Simulation summary

HSE06 gives CaC$_{2}$N$_{2}$SeS (P$\bar{1}$, triclinic) (remark: doubtful: the cell and its end members may not have kept one structure) an energy relative to the composition-weighted average of CaC$_{2}$N$_{2}$S$_{2}$ and CaC$_{2}$N$_{2}$Se$_{2}$ in their C2/c forms of 1.587 meV per atom. MACE-MPA-0+D3(BJ) (machine-learned potential) predicts that Ca2C4N4Se3S (P1) (remark: doubtful: the cell and its end members may not have kept one structure) has an energy relative to the composition-weighted average of CaC$_{2}$N$_{2}$S$_{2}$ and CaC$_{2}$N$_{2}$Se$_{2}$ in their C2/c forms of 2.238 meV per atom.